With r2SCAN meta-GGA, we obtain for Cs6Au5H in C2/m an electrons per atom (filled shells, Cs 5p) of 6.0, a band centre from the valence band top (filled shells, Cs 5p) of -8.20 eV, an electrons per atom (filled shells, Au 5d) of 10, a band centre from the valence band top (filled shells, Au 5d) of -1.84 eV, an electrons per atom (filled shells, H 1s) of 1.6 and a band centre from the valence band top (filled shells, H 1s) of -0.09 eV. Calculations on NaSrBi in P-62m with r²SCAN+rVV10 yield a mean Bader basin volume (Na) of 10.7 Å³, a mean Bader basin volume (Sr) of 23.6 Å³ and a mean Bader basin volume (Bi) of 64.7 Å³. Calculations on TaVNiIr in Pmmm with r2SCAN meta-GGA yield an interband ε2 (3 eV) of 21 and an interband ε2 (5 eV) of 14. With r2SCAN meta-GGA, we obtain for MgPt5 in Cmmm a resistivity times mean free path along worst axis of 15.9 ×10⁻¹⁶ Ω m². Calculations on Hf2AgZn in P4mm with r2SCAN meta-GGA yield a field gradient Vzz (Ag) of -4.00 ×10²¹ V/m², a field gradient's asymmetry (Ag) of 0.00, a field gradient Vzz (Zn) of -1.56 ×10²¹ V/m², a field gradient's asymmetry (Zn) of 0.00, a quadrupole coupling size (Zn) of 4.61 MHz and a highest NQR line (Zn) of 1.38 MHz. With r2SCAN meta-GGA, we obtain for GaNb2S4 in Imm2 an interband ε2 (3 eV) of 13 and an interband ε2 (5 eV) of 12. With r2SCAN meta-GGA, we obtain for ScMgHf2N in P4/mmm a states at the Fermi level per eV per atom of its element (Sc 3d) of 0.58, a states at the Fermi level per eV per atom of its element (Hf 5d) of 0.73 and a states at the Fermi level per eV per atom of its element (N 2p) of 0.057. Calculations on CsAgMn2Cl6 in C2/c with r²SCAN+U+rVV10 yield a net magnetic moment of 0.00 μB/atom. With r2SCAN meta-GGA, we obtain for AgPtF6 in P-1 a bulk modulus of 35 GPa. Calculations on RbTl2MoBr6 in P21/c with r²SCAN+U+rVV10 yield an other spins edge below the valence band top of 0.39 eV and an other spins edge above the conduction band bottom of 0.57 eV. Calculations on ScTa4C4 in I4/m with r2SCAN meta-GGA yield a wavelength (dip in reflectance) of 580 nm and a reflectance (dip in reflectance) of 49 %. With r2SCAN meta-GGA, we obtain for Y4ScAg5 in P4/mmm a resistivity times mean free path along worst axis of 19.9 ×10⁻¹⁶ Ω m².